Zr$_8$Rh$_7$Bi$_8$ (P$\bar{4}$2m) by r2SCAN => enthalpy of formation -0.76 eV per atom